cubic BAs (space group F-43m), F on As's site, neutral, F relaxed off the site; DFT-r2SCAN; F displacement from the ideal lattice site: 0.73 Å
a-InGaZnO (In:Ga:Zn = 2:2:1), O atom (bonded to 1 In and 2 Ga; 3.76 Å from the defect) at interstitial H (charge -1; as a hydroxyl; nearest metals Zn at 2.5 Å, In at 2.7 Å, Zn at 2.7 Å, In at 3.0 Å and Ga at 3.1 Å); DFT-r2SCAN (remark: not checked against measurements; a learned potential made the glass; metals trap two of the electrons, and in HSE06 such forms are almost never as stable as charge +1; without the cell's charged background, about 0.2 eV higher per unit of positive charge; with the core hole its sign may differ); initial-state ΔBE(O 1s) vs. the O mean in the defect-free film: 0.15 eV; O 1s BE shift (initial state only, same atom, defective minus pristine): 0.07 eV
*WO(C2H5)Cl3 → *WO(C2H4)Cl3 + *H over W(110); rev-vdW-DF2 (remark: this method missed its lab check); forward barrier E_a,fwd, referenced to the adsorbed reactant: 0.68 eV
bare (0001)-oriented ruthenium surface, ordered monolayer of the carboxylic acid C12H24O3 (R-COOH → RCOO* + ½ H2, R = 11-hydroxyundecyl), 3.97 molecules per nm², 1 per cell; optB88-vdW on rev-vdW-DF2 geometries (remark: not checked against measurements); grafting energy per molecule from the vapour onto the ungrafted surface (favourable when negative): -2.67 eV
H2/fluorinated rutile-TiO2(110) (F_t 5.2 nm⁻², F_br 5.2 nm⁻²), coverage 0.87 per nm², intact; rev-vdW-DF2//r2SCAN+rVV10 (remark: not checked against measurements; depends on the slab's thickness; the surface is metastable, as it has a lower form); E_ads (negative for stable adsorption): -0.05 eV
O vacancy with one H inside, in amorphous GaZnO (cation ratio Ga:Zn = 1:1), mean over 9 sites with 2 Ga + 1 Zn around the site, Fermi level at the conduction band minimum, against ½O2 and ½H2; DFT-HSE06 (remark: a learned potential made the glass; not checked against measurements); ΔE_f (charge +1): 4.04 eV
wurtzite gallium mononitride, point defect Ge_{N}, net spin 3 μB at charge +2 and 2 μB at charge +1, in a metastable form at charge +1; DFT-HSE06 (remark: such energies were too low in their lab check); vertical luminescence energy for conduction-band electron capture, initial defect charge +2: 1.77 eV; optical ionization energy (vertical) for electron detrapping from charge +1: 2.87 eV; vertical optical emission energy, defect to valence band, charge +1 before capture: 0.34 eV; vertical absorption energy for exciting a valence band electron to the defect at charge +2: 1.44 eV
AlHI adsorbed on Al/Ni-terminated NiAl(110); RPBE//rev-vdW-DF2 (remark: the same calculation in rev-vdW-DF2 missed its lab check); formation energy referenced to solid aluminum and HI gas: -1.67 eV
low quartz (silicon(IV) oxide), Ge_{Si}-Ge_{Si} pair, charge -1, spin 1/2, about C1 symmetry, nucleus: O with 1 Si at 1.59 Å and 1 Ge at 1.85 Å, 1.85 Å from the atom with the most spin; PBEsol on HSE06 geometries (remark: this charge is never the stable one); ¹⁷O A_iso: -123 MHz; axial component of the ¹⁷O hyperfine tensor, (A∥ − A_iso)/2: -23.9 MHz; nuclear quadrupole coupling constant of ¹⁷O: -4.53 MHz; spin density integrated over the atom's Voronoi cell: 0.157 electrons
amorphous Al2O3 with 7.2 OH per nm², reaction [CHO2]* + MoCl5 → Cl* + [CHO2]MoCl4* at a full inhibitor layer of HCOOH (bound by HCOOH + OH* → CHO2* + H2O; 4.5 per nm²), 1.11 nm² cell; optB88-vdW//r2SCAN+rVV10 (remark: not checked against measurements; an unconfirmed saddle; one patch of a glass that a learned potential made; the slab has a lower form); E_TS relative to the separated reactants: -0.24 eV; activation barrier from the adsorbed state: 1.23 eV
free-standing cubic (P-43m) ZrO2(111) slab with 5 cation layers, at -1.5% biaxial strain, bare, held to its symmetry; r2SCAN+rVV10 (remark: not checked against measurements; keeps its phase only while its symmetry is held); eff. coordination no., cation layer 1 from the positive-polarization side: 6.6; eff. coordination no., cation layer 2 from the positive-polarization side: 7.5; eff. coordination no., cation layer 3 from the positive-polarization side: 7.4; eff. coordination no., cation layer 4 from the positive-polarization side: 7.4; eff. coordination no., cation layer 5 from the positive-polarization side: 6.6
the reaction CH3CH2CH2* → CH3CH2CH* + H* on Mo(110); rev-vdW-DF2; length of the breaking C-H bond in the transition state: 1.66 Å; modulus of the imaginary harmonic frequency of the transition structure on a rigid slab: 932 cm-1; net atomic Bader charges summed over the adsorbate in the transition state: -0.78 e; ΔZPE‡ (forward): -0.16 eV
the transition state of the gas-phase ligand exchange MoBr4 + SiH2Cl2 → MoBr3Cl + SiH2BrCl, triplet path; ωB97X-D3(BJ); Si···Br separation in the nascent bond: 2.52 Å; Mayer bond order of the incipient Si···Br bond: 0.61
polar Pca2₁ HfO2 with cation-site fractions of 6.25% La and 3.12% W, stress-free, one quasi-random Hf29La2WO64 cell, uniform polarization reversal with the polar and spacer layers swapping roles; r2SCAN+rVV10 (remark: not checked against measurements; another path to the same state is lower); ferroelectric switching barrier: 74.6 meV per formula unit
first intermediate in the aqueous oxidation of the Ge-Si bond of GeHF2-SiH3 (a cluster model of SiGe) by H2O2, 3 further explicit waters, etchant at 1 mol/L, multistep oxidation; at this point: with the bond whole; ωB97M-V/SMD//B3LYP-D4; Wiberg bond order (WBO) of the germanium–silicon bond to the leaving group: 0.51; intrinsic atomic orbital (IAO) charge on the Ge center: 0.81 e; IAO-derived partial atomic charge on the Si being displaced: 0.78 e
rock salt-type AlN:Yb (33.3% of cations), stress-free, one quasi-random Al32Yb16N48 cell; HSE06 on r2SCAN+rVV10 geometries (remark: not checked against measurements; 4f levels left out); VBM relative to wurtzite, aligned at the anions: 0.97 eV; LUMO level relative to the wurtzite phase's LUMO, aligned at the anions: -0.54 eV
amorphous Si3N4 with 4.3×10¹⁴ cm⁻² NH2 and 4.3×10¹⁴ cm⁻² NH, reaction RuO4 → RuO4* (in which the surface's Si-N bond parts) at a full inhibitor layer of HCOOH (bound by HCOOH + NH2* → CHO2* + NH3; 4.3 per nm²), less one molecule per cell,, 1.16 nm² cell, gas at 10 Pa; transition-state theory on HSE06-D3(BJ)//r2SCAN+rVV10 (remark: not checked against measurements; a higher saddle may lie on the way; from a constrained structure, not a true saddle; its edge-sharing tetrahedra may be unusually reactive; one patch of a glass that a learned potential made; other bonds change too; the product can fall back, so it assumes a further step that takes 1 s; the slab has a lower form; with estimated vibrations); common logarithm of the net per-site reaction rate in s⁻¹ at 150 °C, competition from other reactions ignored: -16.3; common logarithm of the net per-site reaction rate in s⁻¹ at 250 °C, competition from other reactions ignored: -13.0; common logarithm of the net per-site reaction rate in s⁻¹ at 350 °C, competition from other reactions ignored: -10.8
niobium trialuminide (Al3Nb) (space group I4/mmm, No. 139), randomly distributed O interstitials, D022 structure, 12.0 per 100 lattice sites, atoms at rest, averaged over directions; LDA + Kubo-Greenwood on PBEsol geometries (remark: not checked against measurements; over 15% unsure, as the sampled cells differ; the extrapolation to zero broadening is over 20% unsure; the true value may be far higher, owing to localization; the host has few or slow carriers, so it may be off severalfold; functionals differ widely on it); electrical resistivity in the T → 0 limit: 540 uOhm cm; residual resistivity per unit defect concentration: 45 μΩ cm per % of sites
aqueous cleavage of the Ge-Si bond of GeH-Si at a corner of a ten-atom cage cut from silicon and capped with H, as on a (111) face, with Si elsewhere (a cluster model of SiGe) by water, 3 further explicit waters, in pure water, direct path with no adduct; r2SCAN-D4/SMD//B3LYP-D4 (remark: this method missed its lab check); ΔG_RC relative to isolated reactants (T = 25 °C): 20.8 kJ/mol; TS1 Gibbs energy minus the sum of the isolated reactant Gibbs energies (Ge-O formation, Ge-Si scission, T = 25 °C): 190.5 kJ/mol; Gibbs energy with respect to the infinitely separated reactants of the intermediate with the bond cleaved and a new group attached to the centre at 25 °C: 171.0 kJ/mol; product-complex free energy at 25 °C, referenced to the free reactants: 49.0 kJ/mol
pseudomorphic Pt on Al(110), 1 monolayer; r2SCAN+rVV10 (remark: the first layer mixes with or tears the substrate; includes a change of the substrate itself); electron work function: 4.11 eV; nearest-neighbour distance between first-layer atoms and substrate Al atoms: 2.49 Å; mean Bader charge per first-layer atom: -2.82 e; absolute Hirshfeld spin moment per atom of the top layer: 0.00 μB; d-band center of the top layer relative to the Fermi level: -3.90 eV
gas-phase reaction SiH3(NiPr2) + NH3 → SiH3(NH2) + HNiPr2; ωB97M(2)//PBE0-D3(BJ) (remark: not checked against measurements; the barrier from the reactants' complex may be much higher); ΔH‡ (298 K), one step, relative to separated reactants: 120.0 kJ/mol
bare TiN(100), inhibitor layer of pivalic acid (bound by tBuCOOH → C5H9O2* + ½ H2), 1.78 nm² cell; RPBE//r2SCAN+rVV10 (remark: r2SCAN+rVV10 missed its lab check on layers' densities and losses; its electronic state is in doubt); coverage at saturation, defined by site exhaustion or by further molecules gaining over 2.0 eV less than the first: 2.8 molecules per nm²
diamond cubic elemental silicon (space group Fd-3m, No. 227), point defect Cr_{Si}, charge 0, spin 1, about Td symmetry, nucleus: Si with 4 Si at 2.35 to 2.36 Å, 5.95 Å from the atom with the most spin, mean of 12 alike; DFT-HSE06 (remark: may be spin-contaminated; the isotropic part lacks core polarization); ²⁹Si isotropic hyperfine coupling constant: 4.98 MHz; anisotropic part b of the silicon-29 hyperfine interaction (where A∥ = a + 2b): 1.11 MHz
amorphous InGaZnO4 with 6.9 OH per nm², reaction OH* + BuSH → SBu* + H2O (BuSH = butanethiol), 1.16 nm² cell, gas at 10 Pa; transition-state theory on ωB97M-V//r2SCAN+rVV10 (remark: r2SCAN+rVV10 missed its lab check on sticking probabilities; one patch of a glass that a learned potential made; the slab has a lower form); Arrhenius activation energy at 250 °C, relative to the adsorbed state: 0.35 eV; log10(k/s⁻¹) from the adsorbed state at 250 °C: 9.2; lg(k_rev/s⁻¹), T = 250 °C: 12.5; log10 of the reaction probability per impingement at T = 250 °C: -0.8
AlN(0001), with NH2 on three in four of the top Al atoms and NH3 on the rest, reaction N-H* + Mo(cht)(CO)3 → N-Mo(CO)3(cht·H)* (Mo(cht)(CO)3 = tricarbonyl(cycloheptatriene)molybdenum), 1.00 nm² cell; HSE06-D3(BJ)//r2SCAN+rVV10 (remark: not checked against measurements; the polar slab has an unscreened field); adsorbed-product state energy with respect to the isolated reactants (with annealing of the surface): 1.22 eV
nickel disilicide (NiSi2) (space group Fm-3m, No. 225), slip along [100] on the (001) plane, between atomic planes 1.31 Å apart, under 3% compressive strain along the plane's normal, counting the work against that constant stress; PBEsol on r2SCAN geometries (remark: not checked against measurements); unstable SFE with out-of-plane relaxation only: 1729 mJ/m²
initially bare Rh(111), after adsorbing 12.1 H per nm², reaction 1/2 H2(g) → H(surface), 0.75 nm² cell; r2SCAN+rVV10 (remark: this method missed its lab check; its electronic state is in doubt; r2SCAN+rVV10's magnetism here may be an artefact); mean energy of reaction for building up this coverage from zero: -0.61 eV; mean energy of reaction for raising the coverage from 8.0 per nm² to this value: -0.58 eV
gaseous ReBr5, name: rhenium pentabromide; ωB97M-V//ωB97X-D3(BJ) (remark: the singlet is spin-contaminated, so the true gap is probably about twice this); relative electronic energy of the singlet (triplet = 0): 0.31 eV
unsupported 12-cation-layer (101) slab cleaved from ferroelectric o-Hf0.5Zr0.5O2 (Pca21), polar axis c, Hf and Zr in alternate planes, bare; r2SCAN+rVV10 (remark: not checked against measurements; includes the effect of the field from its faces' net charge; it may have no barrier to the lower form; only metastable); surface excess stress per side of the slab, parallel to the 5.04 Å cell axis (negative if compressive): -4.01 N/m; half the slab's total excess 2D stress perpendicular to the 5.04 Å lattice vector (tensile positive): 1.15 N/m; per-face excess shear stress magnitude along the 5.04 Å cell vector: 0.24 N/m
La–Ga co-doped polar o-phase Hf0.5Zr0.5O2 (Pca2_1) with La on 3.12% and Ga on 3.12% of cation sites, compensated by vacancies on 1.56% of O sites, stress-free, one quasi-random Hf15Zr15LaGaO63 cell, uniform polarization reversal with oxygen crossing the cation planes, through Pbcm; r2SCAN+rVV10 (remark: not checked against measurements); ferroelectric switching barrier: 138.4 meV per formula unit; energy of the switched state relative to the initial state, with the dopant sites unchanged: 1.6 meV per formula unit; half of the polarisation reversal 2P_s along the c-axis: 66.8 μC cm⁻²
polar orthorhombic HfO2 with Ce substituting for 37.5% of the cations, stress-free, one quasi-random Hf20Ce12O64 cell, single domain, axis 1 the long one and 3 along the polarization as counted from fluorite; DFT-HSE06 (remark: not checked against measurements; the polar phase is strongly distorted); elastic stiffness C11: 271 GPa; elastic stiffness C22: 392 GPa; elastic stiffness C33: 394 GPa; elastic stiffness C23: 141 GPa; elastic stiffness C13: 91 GPa; elastic stiffness C12: 111 GPa
SiGe (F-43m) with Al on 3.7% of the Ge sites (8.7×10²⁰ cm⁻³), ordered alloy, periodic array of neutral dopants, at the undoped r2SCAN lattice, no spin-orbit coupling; TASK on r2SCAN geometries (remark: not checked against measurements); penetration of the Fermi level into the valence band: 0.353 eV; depth of the Fermi level below the CBM: 1.385 eV